Simulation summary

Th-In compound ThIn (Pbcm) by r²SCAN → ⟨V_Bader⟩(Th) 28.5 Å³, ⟨V_Bader⟩(In) 30.5 Å³
CrNiB (C2/m) by r²SCAN → ⟨V_Bader⟩(Cr) 9.2 Å³, ⟨V_Bader⟩(Ni) 10.8 Å³, ⟨V_Bader⟩(B) 8.0 Å³
TaNbCS2 (P3m1) by r²SCAN+rVV10 → ⟨V_Bader⟩(Ta) 11.3 Å³, ⟨V_Bader⟩(Nb) 11.4 Å³, ⟨V_Bader⟩(C) 11.9 Å³, ⟨V_Bader⟩(S) 22.8 Å³
molybdenum phosphide (Mo12P7) (P-6) by r²SCAN → ⟨V_Bader⟩(Mo) 13.9 Å³, ⟨V_Bader⟩(P) 14.8 Å³
hafnium gallium antimonide (Hf5GaSb3) (P6_3/mcm) by r²SCAN → ⟨V_Bader⟩(Hf) 16.1 Å³, ⟨V_Bader⟩(Ga) 19.9 Å³, ⟨V_Bader⟩(Sb) 27.8 Å³
La-Ni-Al compound La11Ni4Al9 (Cmmm) by r²SCAN → ⟨V_Bader⟩(La) 24.3 Å³, ⟨V_Bader⟩(Ni) 20.9 Å³, ⟨V_Bader⟩(Al) 27.2 Å³
InSiSe3 (C2/m) by r²SCAN+rVV10 → ⟨V_Bader⟩(In) 19.5 Å³, ⟨V_Bader⟩(Si) 9.4 Å³, ⟨V_Bader⟩(Se) 32.6 Å³
CaIr6Ga12 (R-3m) by r²SCAN → ⟨V_Bader⟩(Ca) 16.3 Å³, ⟨V_Bader⟩(Ir) 22.2 Å³, ⟨V_Bader⟩(Ga) 14.3 Å³
patrónite (VS4) by r²SCAN+rVV10 → ⟨V_Bader⟩(V) 8.8 Å³, ⟨V_Bader⟩(S) 24.1 Å³
yttrium gold telluride (Y2AuTe) (Cmcm) by r²SCAN+rVV10 → ⟨V_Bader⟩(Y) 16.6 Å³, ⟨V_Bader⟩(Au) 33.4 Å³, ⟨V_Bader⟩(Te) 39.0 Å³
C10H8Cl2HgN2S2 (C2/c) by r²SCAN+rVV10 → ⟨V_Bader⟩(N) 14.2 Å³, ⟨V_Bader⟩(H) 6.6 Å³, ⟨V_Bader⟩(Hg) 22.1 Å³, ⟨V_Bader⟩(C) 10.1 Å³, ⟨V_Bader⟩(S) 24.4 Å³, ⟨V_Bader⟩(Cl) 34.4 Å³
sodium nickel palladium oxide (Na4NiPd3O8) (C2/m) by r²SCAN+U → ⟨V_Bader⟩(Na) 7.8 Å³, ⟨V_Bader⟩(Ni) 10.2 Å³, ⟨V_Bader⟩(Pd) 12.6 Å³, ⟨V_Bader⟩(O) 12.6 Å³